With HSE06+BSE, we obtain for CsAlC2O6 (space group R-3) a binding energy E_b of the lowest-energy direct exciton of 2.976 eV, a photon energy of the first optically allowed exciton resonance of 5.742 eV and a BSE refractive index at 589 nm of 1.694.
Calculations on H5NBr2 (space group Imm2) (at 4 GPa) with HSE06+BSE yield a binding energy E_b of the lowest-energy direct exciton of 0.980 eV, a photon energy of the first optically allowed exciton resonance of 5.232 eV and a BSE refractive index at 589 nm of 1.918.
With HSE06+BSE, we obtain for HgK2SiSe4 (space group I-42m) (under uniaxial strain of -2.4% in the [001] direction) a binding energy E_b of the lowest-energy direct exciton of 0.444 eV and a photon energy of the first optically allowed exciton resonance of 2.491 eV.
Calculations on HfSiO4 (space group I4_1/amd) with HSE06+BSE yield a binding energy E_b of the lowest-energy direct exciton of 0.991 eV, a photon energy of the first optically allowed exciton resonance of 6.199 eV and a BSE refractive index at 589 nm of 1.998.
Calculations on KTaO3 (space group R-3) with HSE06+BSE yield a binding energy E_b of the lowest-energy direct exciton of 1.646 eV, a photon energy of the first optically allowed exciton resonance of 4.646 eV and a BSE refractive index at 589 nm of 1.950. Experimentally, KTaO3 (phase not stated) has a refractive index of 2.24 (paraelectric cubic phase).
Calculations on BiBaBO4 (space group C2/m) with HSE06+BSE yield a binding energy E_b of the lowest-energy direct exciton of 0.718 eV, a photon energy of the first optically allowed exciton resonance of 3.752 eV and a BSE refractive index at 589 nm of 2.173.
With G0W0+BSE, we obtain for NaInW2O8 (space group P-3m1) a binding energy E_b of the lowest-energy direct exciton of 2.117 eV, a photon energy of the first optically allowed exciton resonance of 4.781 eV and a BSE refractive index at 589 nm of 1.815.
Calculations on CsHBrI (space group Pm) with HSE06+BSE yield a binding energy E_b of the lowest-energy direct exciton of 1.081 eV, a photon energy of the first optically allowed exciton resonance of 3.775 eV and a BSE refractive index at 589 nm of 1.956.
Calculations on ScYO4 (space group Cm) (P = 6 GPa) with HSE06+BSE yield a binding energy E_b of the lowest-energy direct exciton of 1.032 eV, a photon energy of the first optically allowed exciton resonance of 4.562 eV and a BSE refractive index at 589 nm of 2.121.
With HSE06+BSE, we obtain for ThSrBr6 (space group R-3) (biaxially strained by +2% in the (0001) plane, cell otherwise fixed) (remark: doubtful) a binding energy E_b of the lowest-energy direct exciton of 1.696 eV, a photon energy of the first optically allowed exciton resonance of 3.960 eV and a BSE refractive index at 589 nm of 1.940.
Calculations on CdZnCsBO3Cl2 (space group R3) with HSE06+BSE yield a binding energy E_b of the lowest-energy direct exciton of 1.137 eV, a photon energy of the first optically allowed exciton resonance of 4.239 eV and a BSE refractive index at 589 nm of 1.698.
Calculations on Sc2Sr3O6 (space group I4/mmm) with G0W0+BSE yield a binding energy E_b of the lowest-energy direct exciton of 0.722 eV and a BSE refractive index at 589 nm of 1.976.
With G0W0+BSE, we obtain for CsLiTeBrCl5 (space group P1) a binding energy E_b of the lowest-energy direct exciton of 1.421 eV, a photon energy of the first optically allowed exciton resonance of 3.944 eV and a BSE refractive index at 589 nm of 1.899.
Calculations on ScSbF6 (space group C2/m) (at the lattice parameters of InSbF6) with HSE06+BSE yield a binding energy E_b of the lowest-energy direct exciton of 0.966 eV, a photon energy of the first optically allowed exciton resonance of 4.699 eV and a BSE refractive index at 589 nm of 1.743.
Calculations on ScAsO3 (space group R3m) with HSE06+BSE yield a binding energy E_b of the lowest-energy direct exciton of 0.879 eV, a photon energy of the first optically allowed exciton resonance of 5.106 eV and a BSE refractive index at 589 nm of 2.075.
Calculations on InY2RbS4 (space group P-6m2) with HSE06+BSE yield a binding energy E_b of the lowest-energy direct exciton of 0.361 eV, a photon energy of the first optically allowed exciton resonance of 2.658 eV and a BSE refractive index at 589 nm of 2.832.